Ge2As2Te5 in P-3m1, at 1 GPa; PBE; calculated E_gap 0.23 eV
zinc-blende gallium arsenide; GW (G0W0@PBE); calculated minimum direct energy gap 0.966 eV; vs experimental value: band gap 1.4 eV (cubic, 298 K)